Computed values

According to a mean-field microkinetic model on r²SCAN+rVV10//rev-vdW-DF2 (worse than guessing on published processes), the Co(acac)2/Si2H6 thermal ALD process for CoSi2 on Si-terminated CoSi2(111) (doses: 10 Pa for 2 s then 100 Pa for 10 s, with 5 s purges, acac: acetylacetonate) (remark: this model missed its lab check; growth from the precursor alone may be false; the model has no sink for the precursor's carbon, so any that stays limits growth; the precursor may be bound too weakly, as this method favours another spin; saturation is unsure, as dense layers rebuild the surface; no growth of CoSi2, with solid C favoured; that may be false, as this functional puts deposition too far uphill) has a net Co gain per ALD cycle at a substrate temperature of 200 °C of 0.00 atoms/nm² and a net Si gain per ALD cycle at a substrate temperature of 200 °C of 0.00 atoms/nm².
According to a mean-field microkinetic model on RPBE//rev-vdW-DF2 (worse than guessing on published processes), thermal ALD of CoSi on Co/Si-terminated CoSi(100) using CoCl2(tmeda) followed by SiH4 (doses: 10 Pa for 2 s then 100 Pa for 10 s, with 5 s purges, tmeda: tetramethylethylenediamine) (remark: this model missed its lab check; growth from the precursor alone may be false; the precursor already loosens a ligand as it lands; the model has no sink for the precursor's carbon, so any that stays limits growth; some by-products' volatility is assumed; self-limited growth, off the film's composition) has a net Co gain per ALD cycle at a substrate temperature of 100 °C of 6.7 atoms/nm² and a net Si gain per ALD cycle at a substrate temperature of 100 °C of 13 atoms/nm².